Calculated properties

## NdTlP2S7 [P2_1/c]
r2SCAN+rVV10 results
mean Bader basin volume V_Bader of Tl: 30.9 Å3
mean Bader basin volume V_Bader of Nd: 18.8 Å3
mean Bader basin volume V_Bader of P: 10.0 Å3
mean Bader basin volume V_Bader of S: 28.1 Å3

## Tl2Sr(SeO3)2 [C2/m]
r2SCAN+rVV10 results
hole effective mass at 3° from the normal to the ab plane: 0.77 m_e
hole effective mass along the b axis: 2.0 m_e
m_h at 3° to [100]: 4.6 m_e